compound  case  theory  remark  final length of the Al-O bond formed in the reaction [Å]
amorphous SiO2 with 4.1 OH per nm²  reaction O-H* + O-Al(acac)2* → (O)2Al(acac)* + Hacac (later ligand exchange; following O-H* + Al(acac)3 → O-Al(acac)2* + Hacac; the grafted Al is bonded to one O of the surface), 1.45 nm² cell  r²SCAN+rVV10  may be largely strain; one patch of a glass that a learned potential made  1.74